1. Ba1 Ca2 O5 Ru1 (Immm): r2SCAN density 5.29 g/cm^3, E_hull (compound itself excluded from the hull) 39 meV atom⁻¹, atomization energy per atom 5.51 eV/atom, DOS at E_F 0.10 per eV per atom
2. marcasite-type RuP2 (Pnnm): HSE06 p-type Fermi surface complexity factor calculated with the HSE06 hybrid functional 4.3, hole mass m_h along the lowest-mass direction with the HSE06 hybrid functional 0.26 m_e, largest eigenvalue of the HSE06 hole effective mass tensor 0.37 m_e, smallest HSE06-calculated vertical energy distance from the hole band to the next band near the VB edge 0.00 eV, assured valence-band Fermi surface complexity factor N_v*K* from HSE06 1.5, assured hole density-of-states effective mass (HSE06) 0.41 m_e